compound & symmetry & case & functional & remark & equilibrium activation energy of diffusion as an interstitial, from its most stable site (Ti-rich) [eV] & equilibrium activation energy of diffusion as an interstitial, from its most stable site (Si-rich) [eV] \\
\hline
TiSi2 & Cmcm & solute Cr atoms, chemical-potential range limited by precipitation of the pure elements or by vacancies forming spontaneously, without other compounds as competing phases & RPBE on r2SCAN geometries & not checked against measurements & 4.53 & 4.54 \\